Simulation summary

a-InGaZnO4 model prepared by cooling at 3 K/ps, O atom (neighbours Ga at 1.81 Å (which has 4 O), Zn at 1.97 Å (4 O), Zn at 2.04 Å (5 O)), quenched sample no. 6, free of defects, convolved with a 1 eV broadening function, energies calibrated on the observed peak of ZnO by LAK with a full core hole on r2SCAN geometries (remark: such values missed their lab check; a learned potential made the glass) → photon energy at which the O K-edge absorption cross section first reaches 0.25 Mb 531.62 eV, O K-edge XAS centroid (528–548 eV) 538.30 eV, photon energy of the 1st of 2 absorption maxima at the oxygen K edge 533.2 eV, O K-edge XAS peak position (peak 2 of 2) 541.1 eV
a free-standing (011) film of 8 cation layers cut from polar orthorhombic (Pca21) HfO2, polar axis c, with 3 NH3 taken up on each face per 37 Å² cell by r2SCAN+rVV10 (remark: not checked against measurements; includes the effect of the field from its faces' net charge; the bare film is only metastable; it may have no barrier to the lower form; only metastable) → average adsorption energy E_ads per NH3 molecule, referenced to the clean slab (negative if favourable) -1.200 eV
solid Gd(C13H32N3Si2)2(C6H16NSi) (C13H32N3Si2 has SMILES CC(C)N=C([N-]C(C)C)N([Si](C)(C)C)[Si](C)(C)C, C6H16NSi has SMILES CC(C)[N-][Si](C)(C)C), molecular crystal, space group P21/c, 4 formula units per primitive cell, hypothetical packing copied from the Ce analogue by r2SCAN+rVV10//rev-vdW-DF2 (remark: the same calculation in rev-vdW-DF2 missed its lab check on differences between like compounds) → electronic sublimation energy (no vibrational corrections) 182.3 kJ/mol, sublimation enthalpy at 298 K from the static energy with a −2RT correction 177.3 kJ/mol
CuAu-I ordered InGaAs2 (P-4m2), S on As's site next to a vacancy of Ga, In and Ga in alternate (001) planes (the real alloy is mostly random), charge -2 by r²SCAN (remark: such values missed their lab check, which had only other elements; one k-point can split like atoms by about 0.3 eV) → ΔE_B(Ga 2p) w.r.t. perfect bulk (initial-state approx., 1 atom, 3.1 Å from defect center) -0.21 eV, initial-state chemical shift of the In 3d binding energy with respect to the defect-free host, averaged over 2 atoms located 3.2 Å from the center of the defect -0.05 eV, initial-state chemical shift of the In 3d binding energy with respect to the defect-free host, averaged over 2 atoms located 4.2 Å from the center of the defect -0.52 eV, initial-state chemical shift of the Ga 2p binding energy with respect to the defect-free host, averaged over 2 atoms located 4.3 Å from the center of the defect -0.62 eV, initial-state chemical shift of the In 3d binding energy with respect to the defect-free host, averaged over 2 atoms located 4.4 Å from the center of the defect -0.54 eV, initial-state chemical shift of the In 3d binding energy with respect to the defect-free host, averaged over 2 atoms located 5.2 Å from the center of the defect -0.55 eV